Simulation summary

According to r2SCAN+rVV10, La6As3TeS2 (C2/m) has a bare plasma frequency ωpl of 3.68 eV, an RMS Fermi velocity of 6.25 ×10⁵ m/s, an electrical resistivity times electron MFP of 23.8 ×10⁻¹⁶ Ω m², a lowest Drude plasma frequency of 3.48 eV, a maximum plasma frequency of 4.01 eV and a resistivity–mean free path product along the best axis of 21.1 ×10⁻¹⁶ Ω m². According to DFT-r2SCAN, intermetallic Zr6IrSn (Pm-3) has an average Bader volume of Zr of 17.9 Å³, an average Bader volume of Ir of 31.0 Å³ and an average Bader volume of Sn of 29.2 Å³. According to r2SCAN+rVV10 shifted to the HSE06 gap, 2H-vanadium disulfide has a theoretical onset energy in excess of the band gap Eg of 0.22 eV, a photon energy at which the direct absorption coefficient reaches 10 μm⁻¹ of 1.47 eV, a direct contribution to the absorption coefficient at 589 nm of 26 per μm and a photovoltaic efficiency limit of a 0.5 μm film from direct optical transitions of 20.3 %. According to DFT-r2SCAN, Y5Ru4Sn (P4/mmm) has an yttrium 4d occupation number per atom of 2.0, an occupied Y 4d band centre relative to EF of -1.89 eV, a ruthenium 4d occupation number per atom of 7.5, an occupied Ru 4d band centre relative to EF of -1.51 eV, a tin 5s occupation number per atom of 1.4 and an occupied Sn 5s band centre relative to EF of -7.59 eV. According to DFT-r2SCAN, Ag2InAlO4 (P-3m1) has a linear pressure coefficient of Eg of 9.0 meV/GPa, a theoretical hydrostatic deformation potential of the gap (dE_g/dlnV) of -1.26 eV, a theoretical hydrostatic deformation potential of the lowest direct gap (dE/d ln V) of -2.75 eV and a bulk modulus of elasticity of 139 GPa. According to r2SCAN+rVV10, the potassium hafnium tin telluride K2HfSnTe4 (P2/m) has a theoretical smallest valence-to-conduction band separation at the same k-point of 0.19 eV and a theoretical E_gap with SO coupling of 0.00 eV. At the DFT-r2SCAN level, Ti5Si3 (I4/mcm) shows a ρ × λ (worst axis) of 46.7 ×10⁻¹⁶ Ω m². At the DFT-r2SCAN level, La2RuZn2 (C2/m) shows an ε2 at 3 eV excluding the intraband (Drude) term of 12 and an ε2 at 5 eV excluding the intraband (Drude) term of 5.8.